When TeSe2 (space group R-3m) is calculated with RPA@r2SCAN, the energy per atom referenced to the C2 structure is 78.18 meV atom⁻¹.